DFT results

Formula  Space group  Functional  Remark  Alloy formation enthalpy from the P63mc parent compounds CdSe and MgSe [meV/atom]
CdMg5Se6  P31m, No. 157  SCAN+rVV10  doubtful: it includes the strain energy of another functional's geometry  0.636